| compound | system | method | remark | O 1s binding energy shift in the initial-state approximation, relative to the O mean in the pristine film [eV] | O 1s binding energy shift in the initial-state approximation, relative to the same atom without the defect [eV] |
|---|---|---|---|---|---|
| non-crystalline InGaZnO4 formed by cooling at 3 kelvin per picosecond | O atom (bonded to 1 Ga and 3 Zn; 3.00 Å from the defect) at an O vacancy (charge +2; the missing O was bonded to 2 Ga and 1 Zn; nearest metals Ga at 1.9 Å, Ga at 2.0 Å, Zn at 2.7 Å, Zn at 2.8 Å and Zn at 3.2 Å) | r²SCAN | not checked against measurements; a learned potential made the glass; without the cell's charged background, about 0.2 eV higher per unit of positive charge; with the core hole its sign may differ | 0.27 | -0.03 |